Calculated properties

With r2SCAN meta-GGA, we obtain for monoclinic Pd2CuAu2 in C2/m, monoclinic an interband ε2 (0.5 eV) of 35, an interband ε2 (0.75 eV) of 30, an interband ε2 (1 eV) of 28, an interband ε2 (1.25 eV) of 25, an interband ε2 (1.5 eV) of 21 and an interband ε2 (2 eV) of 15.
With r2SCAN meta-GGA, we obtain for tetragonal Ta5VRh2 in P-4m2, tetragonal an interband ε2 (0.5 eV) of 94, an interband ε2 (0.75 eV) of 72, an interband ε2 (1 eV) of 52, an interband ε2 (1.25 eV) of 46, an interband ε2 (1.5 eV) of 46 and an interband ε2 (2 eV) of 40.
Calculations on orthorhombic NiZrTe2 in Cmce, orthorhombic with r²SCAN+rVV10 yield an interband ε2 (0.5 eV) of 17, an interband ε2 (0.75 eV) of 19, an interband ε2 (1 eV) of 16, an interband ε2 (1.25 eV) of 10, an interband ε2 (1.5 eV) of 11 and an interband ε2 (2 eV) of 10.
Calculations on CaRhZn4 in F-43m with r2SCAN meta-GGA yield an interband ε2 (0.5 eV) of 52, an interband ε2 (0.75 eV) of 16, an interband ε2 (1 eV) of 8.4, an interband ε2 (1.25 eV) of 3.7, an interband ε2 (1.5 eV) of 8.5 and an interband ε2 (2 eV) of 33.